First-principles data

MnPd<sub>2</sub>Li (Fm-3m); DFT (PBEsol); energy of formation -0.28 eV/atom